{"compound": "Q³ α-cristobalite SiO2(101) surface (4.9 SiOH nm⁻²)", "system": "band of the O-C stretch of CH3 bonded to O (the lower in wavenumber of 2 such; one mode per cell) at the reacting site after the step Hf-O-H* + Ti(OMe)4 → Hf-O-Ti(OMe)3* + MeOH (earlier: HfCl4 binds at O-H and loses Cl as HCl, then H2O replaces the grafted group's Cl with OH, releasing HCl (three times)), 1.6 nm² supercell", "method": "rev-vdW-DF2", "remark": "such values missed their lab check in r2SCAN+rVV10; the product may have lower forms", "harmonic wavenumber [cm-1]": 1056}